Calculated properties

MoNbW2 in F-43m | hybrid DFT (HSE06) (remark: doubtful) | density of electronic states g(E) within roughly 0.2 eV on either side of the Fermi level: 0.319 states/eV per atom
rock salt CZr, under biaxial strain of +3% in the (110) plane | hybrid DFT (HSE06) | density of electronic states g(E) within roughly 0.2 eV on either side of the Fermi level: 0.105 states/eV per atom | energy difference ΔE with respect to the unstrained lattice: 37.11 meV atom⁻¹ | average in-plane stress (tensile positive): 14.60 GPa
Ge2Si2TaV in Amm2 | mBEEF | density of electronic states g(E) within roughly 0.2 eV on either side of the Fermi level: 0.347 states/eV per atom
Al4Cu2Ru in I4/mmm | DFT (LDA) | density of electronic states g(E) within roughly 0.2 eV on either side of the Fermi level: 0.470 states/eV per atom
ZnSnTe2 in R-3m | DFT (LDA) | density of electronic states g(E) within roughly 0.2 eV on either side of the Fermi level: 0.217 states/eV per atom
C5Si2TaW2 in P3m1 | DFT (LDA) | density of electronic states g(E) within roughly 0.2 eV on either side of the Fermi level: 0.323 states/eV per atom
B4Ni in R-3m | optB88-vdW | density of electronic states g(E) within roughly 0.2 eV on either side of the Fermi level: 0.173 states/eV per atom
AuPt2Zn in I-4m2 | r²SCAN+rVV10 | density of electronic states g(E) within roughly 0.2 eV on either side of the Fermi level: 0.527 states/eV per atom | ⟨vF⟩: 4.743 10⁵ m/s
Ta4Au in I4/m, +1% biaxial strain in the (110) plane | DFT-PBEsol | density of electronic states g(E) within roughly 0.2 eV on either side of the Fermi level: 0.865 states/eV per atom | energy difference ΔE with respect to the unstrained lattice: 2.942 meV atom⁻¹ | average in-plane stress (tensile positive): 2.627 GPa
Fe4HfSi3 in P4/mmm, (001) biaxial strain, ε∥ = -3%, ε⊥ = 0 | MS-PBEl (remark: doubtful: the average over energy may be far from the value at the Fermi level itself, and can even change the other way) | density of electronic states g(E) within roughly 0.2 eV on either side of the Fermi level: 0.202 states/eV per atom
Pb2Se6Te in C2/m | r²SCAN+rVV10 (remark: doubtful) | density of electronic states g(E) within roughly 0.2 eV on either side of the Fermi level: 0.153 states/eV per atom
Cu3S4Sb in P-43m, uniaxial [111] strain of +2.4% | DFT (LDA) | density of electronic states g(E) within roughly 0.2 eV on either side of the Fermi level: 0.296 states/eV per atom
ordered Hf0.5Ti0.5Nb4 in Cmmm, under biaxial strain of +4.5% in the (010) plane | rev-vdW-DF2 | density of electronic states g(E) within roughly 0.2 eV on either side of the Fermi level: 1.489 states/eV per atom | energy difference ΔE with respect to the unstrained lattice: 20.34 meV atom⁻¹ | average in-plane stress (tensile positive): 4.340 GPa
LuCuAl in P63/mmc | HISS+SOC | density of electronic states g(E) within roughly 0.2 eV on either side of the Fermi level: 0.354 states/eV per atom
AlNY3 in Pm-3m, under biaxial strain of +0.8% in the (111) plane | r²SCAN+rVV10 | density of electronic states g(E) within roughly 0.2 eV on either side of the Fermi level: 0.400 states/eV per atom | energy difference ΔE with respect to the unstrained lattice: 1.802 meV atom⁻¹ | average in-plane stress (tensile positive): 1.656 GPa
AlCa2O4 in I4/mmm | DFT (r2SCAN) | density of electronic states g(E) within roughly 0.2 eV on either side of the Fermi level: 0.898 states/eV per atom